DFT results

LAK on r2SCAN geometries run on amorphous InGaZnO4 (cooled at 270 K/ps), Zn atom (bonded to 3 O; to 4 O without the defect; 2.37 Å from the defect) at an O vacancy (charge +2; the missing O was bonded to 1 Ga and 2 Zn; nearest metals Zn at 2.2 Å, Zn at 2.4 Å, Ga at 2.5 Å, Ga at 2.7 Å and Ga at 2.7 Å) (remark: such values missed their lab check; a learned potential made the glass; includes a lasting rearrangement of the glass) finished: quadrupole coupling C_Q of ⁶⁷Zn = 57.7 MHz